{"formula": "KYTiO4", "sg": "Pbcm", "xc": "DFT (r2SCAN)", "volume [Å³ per atom]": 13.4}
{"formula": "Rb2LiCoBr6", "sg": "P-3m1", "xc": "r2SCAN+U+rVV10", "volume [Å³ per atom]": 28.8}